DFT (PBEsol) gives Co substituting for Al in RbAlC2O6 (space group R-3) (1 in 4) a total magnetic moment per cell of 4 μ_B and a maximum site-projected spin moment of 2.904 μ_B.
HSE12+SOC gives a (100) slab of Cd₂HgSe₂Te (space group Imm2, #44) (11.0 Å thick film) an EA of 4.1 eV.
mBEEF predicts that CaYPd₄Al₂ (space group P6̄m2, #187) has a calculated band-gap energy of 0.0 eV.
DFT (PBEsol) gives CoNi₂ (space group C2/c, #15) a net magnetization of 1.0 μB/atom.
PET-OMat-S (machine-learned potential) predicts that aluminum at the silicon position (Al_Si) in Cu₂FeSiSe₄ (space group Fmm2, #42) (substitution level 1/4) has a substitution energy E_sub of -1.2 eV.
PET-MAD-S 1.6 (machine-learned potential) gives Lu₄SeS₃ (space group Pm3̄m, #221) a bulk modulus K of 103 GPa.
rMS-RPBEl predicts that a (100) slab of PbBrI (space group Pnma, #62) (8.7 Å thick film) has a calculated smallest direct gap of 2.908 eV.
DFT (LDA) gives CaZnSi₂N₄ (space group I4̄, #82) a calculated band-gap energy of 3.1 eV.
r2SCAN+D3(BJ) gives a neutral missing carbon atom (V_C) (site 2 of 3) in NbTi₅C₆ (space group P3̄m1, #164) (supercell size: 48 atoms, reference: pure elements) (remark: doubtful: it includes the strain energy of another functional's geometry) an E_f of 1.3 eV.
rev-vdW-DF2+SOC gives a freestanding sheet of MnAlTe₄ (space group P2/m, #10) (1-layer slab) a net magnetization of 0.5 μB/atom.
DFT (r2SCAN) gives Ba5Al5Si (space group P-6m2) an a of 5.986 angstrom and a c-axis lattice parameter of 11.13 angstrom.
N12 predicts that sodium at the germanium position (Na_Ge) (site 1 of 2) in Pt₂Ge (space group P31m, #157) (substitution level 1/9) has an average DOS within approximately ±0.4 eV of the Fermi level of 0.401 states/eV per atom.